Calculated properties

1. SrZn2P2(0001) [P-3m1]/RbTbS2(0001) [R-3m]: r2SCAN+rVV10 with HSE06 band edges (remark: 4f levels left out) valence offset (film less substrate) -1.08 eV, conduction offset (film less substrate) -2.76 eV